[r2SCAN] N on O's site near the interface of amorphous HfO2 on amorphous InGaZn4O7, 4.0 Å into the amorphous InGaZn4O7 from interface 2, at a site bonded to 1 Ga + 2 Zn (remark: one site in one model; the glass itself may hold the carrier; includes a wider rearrangement of the stack; not converged with the cell's size; an unsure charge correction; the same calculation in HSE06 missed its lab check): thermodynamic charge-state transition energy (+5/+2) measured from the valence band top of amorphous InGaZn4O7 = 0.78 eV